DFT results

TiAgAl (#194) | DFT-r2SCAN | ρ 6.136 g/cc | average distance from each atom to its closest neighbor 2.674 Å | unit cell dimension a 4.459 Å | cell parameter along the c axis 5.744 Å | Ag-site bond length averaged over the 11 nearest neighbours 2.832 Å
LuScAu2O6 (#10), lattice fixed to that of ScGaAu2O6 | DFT-r2SCAN (remark: without LO-TO splitting) | highest phonon wavenumber at q = 0 (without LO–TO splitting) 847 cm-1